First-principles data

At the LAK on r²SCAN geometries level, GaN (space group P6_3mc) doped with 6.1×10²⁰ cm⁻³ of Be replacing 1.39% of the Ga atoms (periodically repeated neutral dopants, lattice constants fixed at the undoped r2SCAN values, no SOC) (remark: not checked against measurements) shows a distance of the Fermi level below the top of the valence band when as many holes are added to the undoped host's rigid bands of 0.103 eV and a DOS(EF) of the pristine host under equivalent rigid-band hole doping of 9.6e+21 per eV per cm³.
According to HSE06 on r²SCAN geometries, Fd-3m Si_(1−x)Ga_x with x = 1.85% (9.2×10²⁰ substitutional Ga atoms per cm³) (periodically repeated neutral dopants, lattice constants fixed at the undoped r2SCAN values, no SOC) (remark: not checked against measurements) has a hole Fermi energy measured down from the top of the valence band of 0.297 eV and an εc − εF of 1.300 eV.
At the HSE06 on r²SCAN geometries level, GaAs (F-43m) with Ge on 3.7% of the As sites (8.1×10²⁰ cm⁻³) (periodic array of neutral dopants, at the undoped r2SCAN lattice, no spin-orbit coupling) (remark: not checked against measurements) shows a distance of the Fermi level below the top of the valence band when as many holes are added to the undoped host's rigid bands of 0.255 eV and a DOS(EF) of the pristine host under equivalent rigid-band hole doping of 5e+21 per eV per cm³.
At the HSE06 on r²SCAN geometries level, 4H-SiC (P63mc) with Al on 6.25% of the Si sites (3.0×10²¹ cm⁻³) (periodic array of neutral dopants, site beside 4 C (hexagonal), at the undoped r2SCAN lattice, site symmetry 3m, no spin-orbit coupling) (remark: not checked against measurements; another form is close in energy, and other methods may prefer it; the Fermi level is uncertain) shows a hole Fermi energy measured down from the top of the valence band of 0.318 eV and an εc − εF of 3.236 eV.
At the HSE06 on r²SCAN geometries level, zinc-blende SiC (3C, F-43m) with 6.25% Ga substitution on the Si sublattice (3.0×10²¹ dopants/cm³) (periodically repeated neutral dopants, lattice constants fixed at the undoped r2SCAN values, no SOC) (remark: not checked against measurements) shows a Fermi level position below the valence band maximum of the undoped host at the same hole concentration with a jellium background of 0.294 eV.
According to r2SCAN meta-GGA, GaN (P63mc) with Mg on 2.78% of the Ga sites (1.2×10²¹ cm⁻³) (periodic array of neutral dopants, at the undoped r2SCAN lattice, no spin-orbit coupling) (remark: not checked against measurements) has a Fermi level position below the valence band maximum of the undoped host at the same hole concentration with a jellium background of 0.159 eV.
According to TASK on r²SCAN geometries, gallium-doped 4H-SiC (P6_3mc) containing 1.0×10²¹ cm⁻³ of substitutional Ga_Si (2.08% of that sublattice) (neutral dopant in a periodic supercell, hexagonal site with 4 C neighbors, undoped r2SCAN lattice parameters, 3m site symmetry, without SOC) (remark: not checked against measurements; another form is close in energy, and other methods may prefer it) has a distance of the Fermi level below the top of the valence band when as many holes are added to the undoped host's rigid bands of 0.168 eV and a DOS(EF) of the pristine host under equivalent rigid-band hole doping of 9e+21 per eV per cm³.
At the r2SCAN meta-GGA level, bulk SiGe (F-43m) in which 0.926% of the silicon sites are occupied by aluminum (impurity density 2.2×10²⁰ cm⁻³) (chemically ordered alloy, periodic neutral impurities, r2SCAN lattice of the undoped host, spin-orbit coupling neglected) (remark: not checked against measurements) shows a distance of the Fermi level below the top of the valence band when as many holes are added to the undoped host's rigid bands of 0.137 eV and a DOS(EF) of the pristine host under equivalent rigid-band hole doping of 2.5e+21 per eV per cm³.
At the LAK on r²SCAN geometries level, Ge (Fd-3m) substitutionally doped with 1.4×10²¹ cm⁻³ In (3.12 at.%) (neutral dopants on a regular lattice, r2SCAN cell of the dopant-free crystal, SOC off, L valley used for the CBM) (remark: not checked against measurements) shows a hole Fermi energy measured down from the top of the valence band of 0.453 eV and an εc − εF of 1.084 eV.
At the TASK on r²SCAN geometries level, Ge (Fd-3m) substitutionally doped with 1.4×10²¹ cm⁻³ Tl (3.12 at.%) (neutral dopants on a regular lattice, r2SCAN cell of the dopant-free crystal, SOC off, L valley used for the CBM) (remark: not checked against measurements) shows a distance of the Fermi level below the top of the valence band when as many holes are added to the undoped host's rigid bands of 0.543 eV and a DOS(EF) of the pristine host under equivalent rigid-band hole doping of 4.4e+21 per eV per cm³.
At the LAK on r²SCAN geometries level, SiGe (F-43m) with 6.25% of the Si atoms replaced by Ga (1.5×10²¹ cm⁻³) (chemically ordered alloy, periodic neutral impurities, r2SCAN lattice of the undoped host, spin-orbit coupling neglected) (remark: not checked against measurements) shows a Fermi level position below the valence band maximum of the undoped host at the same hole concentration with a jellium background of 0.440 eV.
At the TASK on r²SCAN geometries level, bulk GaAs (F-43m) in which 3.12% of the arsenic sites are occupied by carbon (impurity density 6.9×10²⁰ cm⁻³) (periodically repeated neutral dopants, lattice constants fixed at the undoped r2SCAN values, no SOC) (remark: not checked against measurements) shows a distance of the Fermi level below the top of the valence band when as many holes are added to the undoped host's rigid bands of 0.236 eV and a DOS(EF) of the pristine host under equivalent rigid-band hole doping of 4.6e+21 per eV per cm³.